According to r2SCAN meta-GGA, P on the Si sublattice at the Σ3 (112)[1-10] symmetric tilt GB of CaF2-type CoSi2 (substituting for Si 1.0 Å from the boundary plane, one solute atom per 1.04 nm²) (remark: not checked against measurements) has an E_seg vs. substitutional solute in bulk CoSi2 (E_seg < 0: segregation favored) of 0.00 eV.
According to r2SCAN meta-GGA, As occupying an interfacial Si site in the coincidence-matched Si-terminated CoSi2(111)/Ti(0001) heterostructure (one solute atom per 0.86 nm², matched at 7:12 surface cells, rotated by 10.9°, Ti strained by -2.2% and -2.2%) (remark: not checked against measurements; an idealized interface, with no sites tried inside the Ti; the partner has distorted; the host has moments that may be an artifact; the interface was relaxed in a higher electronic state) has a segregation energy at the most stable site, relative to a substitutional site in bulk CoSi2 (negative = favorable segregation) of -0.71 eV.
According to r2SCAN meta-GGA, S substituting for Si at the coincidence interface of Si-terminated CoSi2(111) with bcc Ta(110) (substituting on the most open Si site, one solute atom per 1.22 nm², matched at 5:8 surface cells, rotated by 24.7°, Ta strained by 0.5% and -1.5%) (remark: not checked against measurements; an idealized interface, with no sites tried inside the Ta) has an E_seg vs. substitutional solute in bulk CoSi2 (E_seg < 0: segregation favored) of -0.92 eV.
According to RPBE, As occupying an interfacial Si site in the coincidence-matched Si-terminated CoSi2(111)/Ru(0001) heterostructure (one solute atom per 0.86 nm², matched at 7:13 surface cells, rotated by 5.2°, Ru strained by 2% and 2%) (remark: not checked against measurements; an idealized interface, with no sites tried inside the Ru) has a segregation energy at the most stable site, relative to a substitutional site in bulk CoSi2 (negative = favorable segregation) of -0.22 eV.
At the r2SCAN meta-GGA level, Cu substituting for Co at the coincidence interface of Si-terminated CoSi2(111) with N-terminated WC-type TaN(0001) (substituting for Co 1.1 Å from the interface plane, one solute atom per 0.86 nm², matched at 7:12 surface cells, rotated by 10.9°, TaN strained by -2.2% and -2.2%) (remark: not checked against measurements; an idealized interface, with no sites tried inside the TaN; a lower structure may exist; the clean interface may be only metastable) shows an E_seg vs. substitutional solute in bulk CoSi2 (E_seg < 0: segregation favored) of -0.20 eV.
At the r2SCAN meta-GGA level, P replacing Si at the coincidence-lattice interface between Si-terminated CoSi2(111) and β-Si3N4(0001) (substituting for Si 0.7 Å from the interface plane, one solute atom per 0.49 nm², matched at 4:1 surface cells, rotated by 0°, Si3N4 strained by -1.2% and -1.2%) (remark: not checked against measurements; an idealized interface, with no sites tried inside the Si3N4) shows an E_seg vs. substitutional solute in bulk CoSi2 (E_seg < 0: segregation favored) of 0.33 eV.
According to rev-vdW-DF2, Co substituting for Si at the coincidence interface of Si-terminated CoSi2(111) with two sheets of graphene (one antisite atom per 1.10 nm², matched at 3:7 surface cells, rotated by 10.9°, graphene strained by 0.1% and 0.1%) (remark: not checked against measurements; an idealized interface, with no sites tried inside the graphene; the antisite atom relaxes over 1 Å off that site) has a segregation energy at the most stable site, relative to a substitutional site in bulk CoSi2 (negative = favorable segregation) of -0.85 eV.
At the r2SCAN meta-GGA level, Co substituting for Si at the coincidence interface of Si-terminated CoSi2(111) with N-terminated wurtzite AlN(000-1) (one antisite atom per 1.10 nm², matched at 9:13 surface cells, rotated by 13.9°, AlN strained by 0.7% and 0.7%) (remark: not checked against measurements; an idealized interface, with no sites tried inside the AlN; the antisite atom relaxes over 1 Å off that site) shows a segregation energy at the most stable site, relative to a substitutional site in bulk CoSi2 (negative = favorable segregation) of -0.86 eV.